Calculated properties

According to r²SCAN+rVV10, wurtzite GaN with Be on 12.5% of the cation sites and Si on 12.5% of the cation sites (stress-free, one quasi-random Ga36Be6Si6N48 cell) has a mean Bader charge of Ga of 1.66 e, a mean Bader charge of Si of 3.15 e, a mean Bader charge of Be of 1.73 e and a mean Bader charge of N of -1.86 e.

At the LAK on r²SCAN geometries level, a Ga atom (bonded to 4 O at 1.83 to 1.90 Å) in InGaZnO4 (amorphous, low density, 5.53 g/cm³) (pristine, quenched model 6) (remark: such values missed their lab check; a learned potential made the glass; the sign means little, as η is near 1) shows a quadrupole coupling C_Q of ⁷¹Ga of -17.6 MHz.